First-principles data

optB86b-vdW, an upper bound run on Ge2BrCl3 in P21/m finished: depth of the polar well = 0.0 meV per atom, barrier to reversing the polarisation = 0.0 meV per atom
r2SCAN, an upper bound run on AgCd2IO6 in R3 finished: depth of the polar well = 11.1 meV per atom, barrier to reversing the polarisation = 23.0 meV per atom
r2SCAN, an upper bound run on strontium metaniobate (SrNb2O6) in R3 finished: depth of the polar well = 6.2 meV per atom, barrier to reversing the polarisation = 6.2 meV per atom
r2SCAN, an upper bound run on Li3YF6 in R3 finished: depth of the polar well = -10.7 meV per atom, barrier to reversing the polarisation = 23.3 meV per atom
vdW-DF-cx run on TlNbOBr4 in C2 finished: depth of the polar well = 5.8 meV per atom, barrier to reversing the polarisation = 5.8 meV per atom
r2SCAN+rVV10, an upper bound run on K2SiO3 in Cmcm finished: depth of the polar well = 0.0 meV per atom, barrier to reversing the polarisation = 0.0 meV per atom
r2SCAN+rVV10, an upper bound run on SnGeP2Se6 in P1 finished: depth of the polar well = 6.5 meV per atom, barrier to reversing the polarisation = 24.8 meV per atom
LDA, an upper bound run on layered perovskite strontium pyroniobate in Cmc2_1 finished: depth of the polar well = 2.7 meV per atom, barrier to reversing the polarisation = 2.7 meV per atom
DFT-r2SCAN run on KNdGeS4 in P2_1 finished: depth of the polar well = 7.6 meV per atom
r2SCAN+rVV10 run on KNbSeBr4 in C2 finished: depth of the polar well = 56.7 meV per atom, barrier to reversing the polarisation = 56.7 meV per atom
r2SCAN, an upper bound run on Na5Al3F14 in P4/mnc finished: depth of the polar well = 0.0 meV per atom, barrier to reversing the polarisation = 0.0 meV per atom
r2SCAN+U, an upper bound run on NiMnSc2O6 in R3 finished: depth of the polar well = 57.0 meV per atom, barrier to reversing the polarisation = 116.6 meV per atom